First-principles data

At the HSE06 hybrid DFT level, a (001)-oriented film of AuPd8Fe2 (film thickness ~12 Å, plane indexed on the ordered lattice) (remark: doubtful: the cells may be in different spin or electronic states, so their differences needn't come from the stated change) shows an electron work function of 4.39 eV.